Si₄O₇S (P1) by r²SCAN+rVV10 => volume 15.0 Å³/atom